r2SCAN+rVV10 gives Mn2MoN (P-6m2) a net spin moment of 0.95 Bohr magnetons per atom.
DFT (LDA) predicts that Hg3Mg5S7Se (P3m1) (under biaxial strain of -2% in the (0001) plane) has a hole eff. mass (directional harmonic avg.) of 0.423 m0.
evGW@r2SCAN gives HfSeTe (I212121) an energy at which optical absorption first reaches 10 per micrometre of 3.362 eV, an optical reflectance for 589 nm light of 18.10 %, a n at 589 nm of 2.481, an imaginary part of the refractive index at 589 nm of 0.000, a n at 193 nm of 1.984 and an imaginary part of the refractive index at 193 nm of 1.083.
DFT (PBEsol) gives Co2Pd4Ni3 (C2/m) an average volume per atom of 12.4 Å3/atom.
DFT (r2SCAN) predicts that MoCo5 (Cmmm) (cell parameters taken from FeCo5) has a mean nearest-neighbour (NN) spacing of 2.440 Å and an average nearest-neighbor distance at the 12-coordinate Mo site of 2.523 Å.
rVV10 gives C8H4I2O2 (C2/c) a lowest ω_opt(Γ) (< 0 if imaginary) of 33.94 1/cm.
WC predicts that Zn2Ge (Fm-3m) has a mean density of states in a window of roughly ±0.2 eV centred on E_F of 0.217 states/eV per atom and an average Fermi velocity of 10.32 10⁵ m/s.
v2-sregTM predicts that Ca3PdCu (P21/m) has a mean density of states in a window of roughly ±0.2 eV centred on E_F of 0.484 states/eV per atom.
PET-OMat-S (machine-learned potential) gives Zr3AlC (Pm-3m) a lowest ω_opt(Γ) (< 0 if imaginary) of 170.0 1/cm.
SevenNet-l3i5 (machine-learned potential) predicts that Ti2Cu3 (I4/mmm) (under biaxial strain of -1% in the (001) plane) has an elastic strain energy of 0.912 meV/atom and an average in-plane normal stress (+ tensile, − compressive) of -1.032 GPa.
DFT (PBEsol) predicts that AgCu4CoSn2 (Pmm2) (under biaxial strain of -2% in the (010) plane) has an average volume per atom of 14.1 Å3/atom.
hybrid DFT (HSE06) predicts that CrMn3S6 (R-3) has a calculated energy band gap of 0.00 eV.